compound & symmetry & functional & E_form [eV/atom] & lab value \\
\hline
YScC & R3 & r²SCAN & -0.4 & - \\
SiC & Cmc21 & r²SCAN & -0.2 & SiC (cubic, beta, F-43m): formation enthalpy = -65.3 kJ/mol, or -0.338 eV/atom (298.15 K) \\
PbNi6O7 & P4/nmm & r2SCAN+U & -1.2 & - \\
Cs2Cd2O3 & C2/m & r2SCANh & -1.2 & - \\
CuBe2GaSe4 & I-42m & r²SCAN & -0.7 & - \\
Li2SiB12C & Ima2 & r²SCAN & -0.2 & - \\
Mg2HfIr2 & I4/mmm & r²SCAN & -0.7 & - \\
LuPt2Cu & P4/mmm & r²SCAN & -0.9 & - \\